r2SCAN+rVV10 gives amorphous In14Al10.1Ga9.3Sn5.4O61.1 (remark: a learned potential made the glass; this method failed its lab check; its conductivities tend to be low) a thermal conductivity (Allen-Feldman, 600 K) of 0.956 W/(m K).
r2SCAN+rVV10 predicts that amorphous GeSbTe (atomic ratio Ge:Sb:Te = 27:18:55) (remark: a learned potential made the glass; this method failed its lab check; its conductivities tend to be low) has a thermal conductivity (Allen-Feldman, 600 K) of 0.158 W/(m K).
r2SCAN+rVV10 gives amorphous Ti17.9Bi14.1Nb3.2O64.9 (remark: a learned potential made the glass; this method failed its lab check; its conductivities tend to be low) a thermal conductivity (Allen-Feldman, 100 K) of 0.362 W/(m K), a thermal conductivity (Allen-Feldman, 150 K) of 0.522 W/(m K), a thermal conductivity (Allen-Feldman, 200 K) of 0.641 W/(m K), a thermal conductivity (Allen-Feldman, 250 K) of 0.726 W/(m K), a thermal conductivity (Allen-Feldman, 400 K) of 0.862 W/(m K) and a thermal conductivity (Allen-Feldman, 500 K) of 0.904 W/(m K).
r2SCAN+rVV10 predicts that amorphous Si18.2Y10.5La7.6O63.6 (remark: a learned potential made the glass; this method failed its lab check; its conductivities tend to be low) has a thermal conductivity (Allen-Feldman, 600 K) of 0.784 W/(m K).
r2SCAN+rVV10 predicts that amorphous Zr2Al2O7 (remark: a learned potential made the glass; this method failed its lab check; its conductivities tend to be low) has a thermal conductivity (Allen-Feldman, 600 K) of 1.35 W/(m K).
r2SCAN+rVV10 predicts that amorphous Si30.5B3.4O66.1 (remark: a learned potential made the glass; this method failed its lab check; its conductivities tend to be low) has a thermal conductivity (Allen-Feldman, 100 K) of 0.429 W/(m K), a thermal conductivity (Allen-Feldman, 150 K) of 0.596 W/(m K), a thermal conductivity (Allen-Feldman, 200 K) of 0.714 W/(m K), a thermal conductivity (Allen-Feldman, 250 K) of 0.801 W/(m K), a thermal conductivity (Allen-Feldman, 400 K) of 0.957 W/(m K) and a thermal conductivity (Allen-Feldman, 500 K) of 1.01 W/(m K).
r2SCAN+rVV10 gives amorphous Hf20.1Sc15.8O64 (remark: a learned potential made the glass; this method failed its lab check; its conductivities tend to be low) a thermal conductivity (Allen-Feldman, 100 K) of 0.423 W/(m K), a thermal conductivity (Allen-Feldman, 150 K) of 0.608 W/(m K), a thermal conductivity (Allen-Feldman, 200 K) of 0.746 W/(m K), a thermal conductivity (Allen-Feldman, 250 K) of 0.844 W/(m K), a thermal conductivity (Allen-Feldman, 400 K) of 0.998 W/(m K) and a thermal conductivity (Allen-Feldman, 500 K) of 1.04 W/(m K).
r2SCAN+rVV10 predicts that amorphous GaGeSe (atomic ratio Ga:Ge:Se = 14:18:68) (remark: a learned potential made the glass; this method failed its lab check; its conductivities tend to be low) has a thermal conductivity (Allen-Feldman, 600 K) of 0.159 W/(m K).
r2SCAN+rVV10 gives amorphous Si26.4Ga8.3O65.3 (remark: a learned potential made the glass; this method failed its lab check; its conductivities tend to be low) a thermal conductivity (Allen-Feldman, 600 K) of 0.904 W/(m K).
r2SCAN+rVV10 gives amorphous Ti61Hf39 oxide (remark: a learned potential made the glass; this method failed its lab check; its conductivities tend to be low) a thermal conductivity (Allen-Feldman, 600 K) of 1.17 W/(m K).
r2SCAN+rVV10 gives amorphous Si17.5P10.5K7O64.9 (remark: a learned potential made the glass; this method failed its lab check; its conductivities tend to be low) a thermal conductivity (Allen-Feldman, 600 K) of 0.737 W/(m K).
r2SCAN+rVV10 gives amorphous Zn31.1Si5.9W5O58 (remark: a learned potential made the glass; this method failed its lab check; its conductivities tend to be low) a thermal conductivity (Allen-Feldman, 600 K) of 0.741 W/(m K).
r2SCAN+rVV10 gives amorphous Ga63Zn37 oxide (remark: a learned potential made the glass; this method failed its lab check; its conductivities tend to be low) a thermal conductivity (Allen-Feldman, 600 K) of 0.908 W/(m K).
r2SCAN+rVV10 predicts that amorphous Si25.7Na11.9B2O60.4 (remark: a learned potential made the glass; this method failed its lab check; its conductivities tend to be low) has a thermal conductivity (Allen-Feldman, 600 K) of 0.972 W/(m K).
r2SCAN+rVV10 gives amorphous GeAsTeS (atomic ratio Ge:As:Te:S = 28:27:26:19) (remark: a learned potential made the glass; this method failed its lab check; its conductivities tend to be low) a thermal conductivity (Allen-Feldman, 100 K) of 0.136 W/(m K), a thermal conductivity (Allen-Feldman, 150 K) of 0.144 W/(m K), a thermal conductivity (Allen-Feldman, 200 K) of 0.148 W/(m K), a thermal conductivity (Allen-Feldman, 250 K) of 0.150 W/(m K), a thermal conductivity (Allen-Feldman, 400 K) of 0.152 W/(m K) and a thermal conductivity (Allen-Feldman, 500 K) of 0.152 W/(m K).
r2SCAN+rVV10 predicts that amorphous In45Zn36Sn19 oxide (remark: a learned potential made the glass; this method failed its lab check; its conductivities tend to be low) has a thermal conductivity (Allen-Feldman, 100 K) of 0.451 W/(m K), a thermal conductivity (Allen-Feldman, 150 K) of 0.589 W/(m K), a thermal conductivity (Allen-Feldman, 200 K) of 0.684 W/(m K), a thermal conductivity (Allen-Feldman, 250 K) of 0.748 W/(m K), a thermal conductivity (Allen-Feldman, 400 K) of 0.844 W/(m K) and a thermal conductivity (Allen-Feldman, 500 K) of 0.872 W/(m K).